Computed values

GAM run on BaPd3Ge [Imma, orthorhombic] finished: DOS within ~0.4 eV of E_F = 0.433 states/eV per atom
DFT-HSE06 run on Sc2Zr2O7 [C2/m, monoclinic], (010)-oriented surface, d_slab = 4.4 Å finished: computed minimum direct band gap = 5.098 eV
DFT-r2SCAN run on BeTlCl3 [C2/m, monoclinic], (001)-oriented surface, d_slab = 10.5 Å finished: surface energy σ = 0.06 J/m2
DFT-HSE06 run on Fe2Sb3 [R-3c], (10-11) surface, 10.4 Å film (remark: doubtful) finished: WF = 4.50 eV
DFT-r2SCAN run on Ag3Te [Pm-3m, cubic], gold-on-silver substitution (Au_{Ag}), on 1 of 24 sublattice sites finished: cell length a = 4.318 Å, average of the 12 shortest interatomic distances from the doping site = 3.042 Å, change in cell volume per atom = 0.123 %
SCAN0 run on AgS2 [Cc], Te substituting for S (site 4 of 4), 1 in 24 finished: computed maximum bandgap in the neighbourhood of the Fermi energy = 2.802 eV, computed energy gap between occupied and unoccupied states = 2.802 eV
DFT-r2SCAN run on ordered W0.5Mo0.5Se0.5Te1.5 [P3m1, trigonal], iron-on-molybdenum substitution (Fe_{Mo}) (site 1 of 2), on 1 of 6 sublattice sites finished: net spin magnetic moment per cell = 1.962 μB, highest spin magnetic moment among all atomic sites = 2.369 μB
HSE12s run on BaSF [C2/m, monoclinic], (100)-oriented surface, d_slab = 8.8 Å finished: ionization energy = 3.80 eV